| Compound | Case | Theory | Remark | Result |
|---|---|---|---|---|
| gaseous Ga(allyl)3 | name: tris(allyl)gallium | binary-encounter-Bethe (BEB) theory on G0W0 levels//ωB97X-D3(BJ) | not checked against measurements | total ionisation cross section σ_ion for 10 eV electrons 0.657 Å²; total ionisation cross section σ_ion for 12 eV electrons 1.89 Å²; total ionisation cross section σ_ion for 15 eV electrons 4.88 Å²; total ionisation cross section σ_ion for 20 eV electrons 11.0 Å²; total ionisation cross section σ_ion for 30 eV electrons 19.8 Å²; total ionisation cross section σ_ion for 50 eV electrons 26.5 Å² |
| gaseous Rh(O)H | name: hydridooxorhodium | binary-encounter-Bethe (BEB) theory on Hartree-Fock orbitals with an ωB97M-V threshold | not checked against measurements | total ionisation cross section σ_ion for 10 eV electrons 0.0483 Å²; total ionisation cross section σ_ion for 12 eV electrons 0.291 Å² |
| gaseous SnMe(OMe) | name: methoxo(methyl)tin | binary-encounter-Bethe (BEB) theory on G0W0 levels//ωB97X-D3(BJ) | not checked against measurements | total ionisation cross section σ_ion for 10 eV electrons 0.358 Å²; total ionisation cross section σ_ion for 12 eV electrons 1.13 Å²; total ionisation cross section σ_ion for 15 eV electrons 2.56 Å²; total ionisation cross section σ_ion for 20 eV electrons 5.51 Å²; total ionisation cross section σ_ion for 30 eV electrons 9.40 Å²; total ionisation cross section σ_ion for 50 eV electrons 12.3 Å² |
| gaseous InCl(OiPr) | name: chloro(isopropoxo)indium | binary-encounter-Bethe (BEB) theory on G0W0 levels//ωB97X-D3(BJ) | not checked against measurements | total ionisation cross section σ_ion for 10 eV electrons 0.134 Å²; total ionisation cross section σ_ion for 12 eV electrons 0.785 Å²; total ionisation cross section σ_ion for 15 eV electrons 2.79 Å²; total ionisation cross section σ_ion for 20 eV electrons 6.80 Å²; total ionisation cross section σ_ion for 30 eV electrons 12.4 Å²; total ionisation cross section σ_ion for 50 eV electrons 17.2 Å² |